At the optB88-vdW//rev-vdW-DF2 level, the reaction N2H4* → 2 NH2* on Rh(111) precovered with 7.9 NH per nm² (1.01 nm² cell) (remark: the same calculation in rev-vdW-DF2 missed its lab check on clean surfaces' barriers; the layer rearranges into a higher form than its reference, and a lower one may exist; the barrier may be too high, as the path starts above the reactants' lowest state) shows a barrier height from the adsorbed reactant to the transition state of 0.81 eV and a reverse barrier referenced to the products adsorbed separately of 1.04 eV.
At the optB88-vdW//rev-vdW-DF2 level, the reaction Ru(Me-amd)2* → Ru(CH3NC(CH3)NCH2)(Me-amd)* + H* on Ru/Si-terminated CsCl-type RuSi(110) (Me-amd: N,N'-dimethylacetamidinate) (remark: the same calculation in rev-vdW-DF2 missed its lab check; the barrier may be far too high, as the path may not begin at the reactant's lowest pose) shows a barrier height from the adsorbed reactant to the transition state of 1.46 eV.